Relaxed structures from a DFT study of Si on Zr's site next to a vacancy of O in ZrO2 (P21/c); on the O site with 3 Zr at a mean 2.09 Å

They can include metastable forms, forms that only their symmetry keeps from distorting, and reference structures, such as a clean host or a free molecule. Many lattices were held, and may come from another functional. Learned potentials proposed many of the starting structures, and made any amorphous part.

A supercell with the defect (95 O, 1 Si and 47 Zr atoms, charge -1, net moment 1 μB), relaxed in HSE06:
143
Lattice="-4.2917 -10.4497 -5.2508 4.2917 -10.4497 5.2508 -11.1685 5.2249 5.2802" pbc="T T T"
Zr -3.408 -10.236 -3.766
O -4.982 -9.129 -2.698
O -4.522 -11.784 -2.458
O -4.488 -6.596 -2.508
O -2.619 -9.54 -1.86
O -2.634 -14.791 -1.817
O -7.774 -9.543 -1.841
O -2.63 -4.331 -1.836
Zr -6.067 -10.672 -1.504
Zr -6.064 -5.479 -1.543
Zr -3.83 -13.285 -1.097
Zr -8.972 -8.068 -1.085
Zr -3.814 -8.072 -1.094
O -2.082 -17.488 -0.865
O -7.274 -12.156 -0.764
O -2.127 -12.163 -0.792
O -12.395 -6.948 -0.779
O -7.259 -6.947 -0.778
O -2.11 -6.937 -0.776
O -5.379 -14.432 -0.118
O -0.229 -14.376 -0.133
O -10.527 -9.188 -0.104
O -5.374 -9.188 -0.089
O -0.258 -9.166 -0.147
O -10.505 -3.961 -0.112
O -5.396 -3.972 -0.126
O -0.248 -3.961 -0.134
O -0.12 -19.503 0.037
O -10.069 -6.501 0.142
O -4.926 -6.501 0.12
O -4.938 -11.732 0.153
O -3.061 -13.956 0.803
O -8.189 -8.751 0.798
O -3.031 -8.747 0.802
O -13.244 -3.594 0.785
O -8.192 -3.52 0.806
O -3.041 -3.514 0.753
Zr -1.291 -18.126 1.082
Zr -6.515 -12.853 1.119
Zr -1.356 -12.858 1.09
Zr -11.653 -7.621 1.114
Zr -6.489 -7.62 1.113
Zr -1.335 -7.601 1.096
Zr -11.653 -2.401 1.112
Zr -6.502 -2.39 1.125
Zr -1.304 -2.361 1.096
Zr 0.843 -10.249 1.427
Zr -4.236 -15.468 1.541
Zr 0.916 -15.45 1.511
Zr -4.249 -10.234 1.544
Zr -9.401 -5.01 1.548
Zr -4.24 -4.993 1.513
Zr 0.925 -4.986 1.511
Zr -4.249 0.204 1.537
Zr -9.406 -10.23 1.557
O -2.533 -16.581 1.813
O -2.527 -11.337 1.836
O -2.538 -6.12 1.829
O -7.694 -11.354 1.871
O -12.829 -6.135 1.862
O -7.7 -6.148 1.87
O -7.7 -0.898 1.851
O -2.551 -0.915 1.855
O -0.672 -14.356 2.495
O -5.794 -14.329 2.515
O -10.963 -9.099 2.531
O -5.802 -9.103 2.531
O -0.542 -9.092 2.533
O -10.949 -3.888 2.525
O -5.807 -3.884 2.501
O -0.654 -3.863 2.496
O -5.819 1.34 2.512
O -0.228 -11.823 2.737
O -5.348 -6.568 2.738
O -5.332 -17.026 2.756
O -5.357 -11.789 2.777
O -10.505 -11.731 2.791
O -10.498 -6.565 2.773
O -0.22 -6.557 2.753
O -10.511 -1.353 2.782
O -5.374 -1.341 2.769
O -8.593 -14.787 3.432
O -3.472 -14.785 3.421
O -8.608 -9.511 3.433
O -3.458 -9.547 3.425
O -8.629 -4.317 3.442
O -3.472 -4.313 3.395
O -8.652 0.907 3.433
Si 2.532 -10.705 3.57
Zr -6.918 -15.902 3.739
Zr -1.77 -10.69 3.739
Zr -12.099 -5.451 3.715
Zr -6.913 -5.444 3.741
Zr -1.779 -5.438 3.718
Zr -6.954 -0.214 3.748
Zr -12.071 -10.67 3.752
Zr -6.931 -10.682 3.759
Zr -12.074 -0.22 3.754
Zr 0.433 -13.328 4.145
Zr -9.854 -13.337 4.172
Zr -4.676 -13.291 4.163
Zr -9.817 -8.05 4.184
Zr -4.676 -8.051 4.159
Zr 0.444 -8.022 4.185
Zr -9.827 -2.831 4.173
Zr -4.681 -2.841 4.176
Zr -9.886 2.473 4.16
O 2.11 -12.092 4.441
O -2.964 -12.167 4.47
O -8.133 -12.149 4.489
O -2.953 -6.942 4.458
O -8.127 -1.724 4.479
O -8.159 -6.864 4.567
O -1.093 -9.198 5.13
O -6.251 -3.958 5.123
O -6.249 -9.161 5.163
O -5.781 -6.489 5.326
O -10.966 -11.665 5.394
O -5.783 -11.713 5.395
O -0.646 -11.735 5.385
O -10.971 -6.498 5.377
O -0.603 -6.537 5.362
O -10.938 -1.271 5.407
O -5.79 -1.271 5.402
O -10.849 3.83 5.536
O 1.253 -8.779 5.992
O -3.91 -8.736 6.048
O -3.895 -3.532 6.031
O -9.062 -8.726 6.079
O -9.08 -3.53 6.125
O -9.036 1.684 6.063
Zr -7.303 -7.608 6.399
Zr -2.216 -7.618 6.37
Zr -7.334 -2.388 6.398
Zr -5.118 -10.218 6.814
Zr -5.147 -5.021 6.835
O -8.565 -11.369 7.119
O -3.346 -6.104 7.081
O -8.549 -0.892 7.11
O -8.615 -6.138 7.257
O -6.537 -3.755 7.711
O -6.722 -9.149 7.779
O -6.059 -6.685 7.863
